According to r²SCAN+rVV10, I41/a CaMoO4(001) on P-3m1 Ge2Sb2Te5(0001) has an ideal work of separation (W_sep) of 0.282 J/m2, a shortest interatomic distance across the interface of 3.21 Å and an interfacial dipole of 0.241 eV.
According to r²SCAN+rVV10, Fm-3m Pt(111) on Pca21 ZrO2(110) (remark: this method failed a lab check: work of separation) has an ideal work of separation (W_sep) of 1.70 J/m2.
According to r²SCAN+rVV10, P63/mmc Co(0001) on I4/mmm TaNi2(001) has an ideal work of separation (W_sep) of 4.29 J/m2, a shortest interatomic distance across the interface of 2.28 Å and a Φ(film) − Φ(substrate) of -0.244 eV.
According to r²SCAN+rVV10, R-3m ScAlCO(01-12) on I4/mmm Ba2HfS4(001) has an ideal work of separation (W_sep) of 0.705 J/m2, a shortest interatomic distance across the interface of 2.34 Å and an interfacial dipole of 0.706 eV.
At the r²SCAN+rVV10 level, Pm-3m ScPd3(100) on Cmce Bi2TeO6(010) (remark: this method failed a lab check: work of separation) shows an ideal work of separation (W_sep) of 3.11 J/m2.
At the r²SCAN+rVV10 level, Fm-3m Au(111) on P6/mmm LaZn5(0001), fit 2 shows an ideal work of separation (W_sep) of 3.06 J/m2, a shortest interatomic distance across the interface of 2.49 Å and a Φ(film) − Φ(substrate) of 0.452 eV.
According to r²SCAN+rVV10, P6/mmm MgB2(0001) on I4/mcm CoSn2(100), fit 2 has an ideal work of separation (W_sep) of 2.26 J/m2, a shortest interatomic distance across the interface of 2.38 Å and a Φ(film) − Φ(substrate) of 1.43 eV.
At the r²SCAN+rVV10 level, I41/amd HfSiO4(110) on C2/m MgV2O6(001) shows an ideal work of separation (W_sep) of 1.07 J/m2, a shortest interatomic distance across the interface of 1.77 Å and an interfacial dipole of 1.36 eV.